DFT results

Task: estimate the transition-state theory on r2SCAN+rVV10 (no better than guessing on published processes) result for the initial uptake of bis(ethylcyclopentadienyl)ruthenium after the inhibitor acetylacetone (enol) (100 Pa; a full layer wherever it stays) on wurtzite CoO(0001) with 5.7 bridging OH per nm² (a model of cobalt's native oxide) versus methylated amorphous SiO2 (a model of SiOCH), with 2.8 Si-CH3 and 1.4 OH per nm² (precursor at 10 Pa) (remark: this method missed its lab check on sticking probabilities; first steps on ideal surfaces, not a film's selectivity; one patch of a glass that a learned potential made; the limits are for a further step that takes 1 s or no time; the slab may have a lower form; this approach missed its lab check on selectivity; uptake on SiOCH may be too high; uptake on oxidised Co is rough).
Answer: lower bound of log10 of the oxidized-Co-to-SiOCH uptake-rate ratio at 150 °C -16.6 and upper limit of the base-10 logarithm of the uptake rate on oxidised cobalt relative to SiOCH at 150 °C -12.7